First-principles data

Sc9C2S8 (No. 2), spin-paired calculation
functional: DFT-r2SCAN
E_form: -1.9 eV/atom

Sc3GaO4 (No. 143)
functional: DFT-r2SCAN
E_form: -3.1 eV/atom

Cu2RuO5 (No. 9)
functional: DFT-r2SCAN
E_form: -0.8 eV/atom

Sr2LuMn2FeO9 (No. 165)
functional: r2SCAN+U
E_form: -2.6 eV/atom

Mg3O2S (No. 12)
functional: r2SCAN+rVV10
E_form: -2.5 eV/atom

Pd2S3 (No. 59)
functional: rev-vdW-DF2
E_form: -0.3 eV/atom

Ti4Mn2Al (No. 166)
functional: DFT-r2SCAN
E_form: -0.2 eV/atom

LaTiN2 (No. 129)
functional: DFT-PBEsol
E_form: -1.6 eV/atom

CoGaGeO5 (No. 62)
functional: r2SCAN+U
E_form: -1.7 eV/atom

RbLi3TiS4 (No. 215)
functional: HSEsol
E_form: -1.5 eV/atom

Zr2CO2 (No. 164)
functional: r2SCAN+rVV10
E_form: -2.6 eV/atom

Ag2InGe (No. 51)
functional: DFT-r2SCAN
E_form: 0.0 eV/atom